Calculated properties

We ran r2SCAN on Bi substituting for Pd in amorphous Pd78Cu6Si16 (mean value over the sites sampled) (remark: not checked against measurements; a learned potential made the glass) and found that its E_sub (vs. bulk Bi and bulk Pd) is 0.59 eV.